We ran HISS on a Ge vacancy near the SiO2/strained Si0.75Ge0.25(001) interface (in-plane lattice parameter of Si) (6.1 Å deep in Si0.75Ge0.25 from interface 2, site coordinated by 1 Ge and 3 Si) (remark: one site in one model; a nearby site is lower; a lower state of another sort isn't counted; not converged with the cell's size; the same calculation in HSE06 missed its lab check) and found that its ε(0/-1) − E_VBM, Si0.75Ge0.25 is 0.66 eV and its ε(-1/-2) − E_VBM, Si0.75Ge0.25 is 1.06 eV.